Simulation summary

Compound & Symmetry & System & Theory & Isotropic ¹³C hyperfine coupling constant [MHz] & Axial component b of the carbon-13 hyperfine tensor (A∥ = a + 2b) [MHz] & Spin density integrated over the atom's Voronoi cell [electrons] \\
\hline
C & Fd-3m & Fe on C's site, charge +1, spin 1/2, about D2d symmetry, nucleus: C with 4 C at 1.54 Å, 3.56 Å from the atom with the most spin, mean of 4 alike & HSE06 & 0.31 & 0.52 & 0.000 \\